DFT results

Within rev-vdW-DF2, the reaction Ta(NH)Cl2* → TaCl2* + NH* on N-terminated ε-TaN(10-11) (remark: the saddle has no imaginary mode on a rigid slab; the barrier may be far too high, as the path may not begin at the reactant's lowest pose) is found to have a Ta-N bond length in the transition state (breaking bond) of 3.09 Å, a Bader charge on the adsorbate in the transition state (net) of -0.61 e and a ΔE_ZPE‡ for the forward reaction of -0.01 eV.